Computed values

1. PdPt2Bi4 [C2/m]: r2SCAN+rVV10 Pd 4d contribution to N(E_F) in states per eV per Pd atom 0.33, Pt 5d contribution to N(E_F) in states per eV per Pt atom 0.25, Bi 6s contribution to N(E_F) in states per eV per Bi atom 0.050, Bi 6p contribution to N(E_F) in states per eV per Bi atom 0.51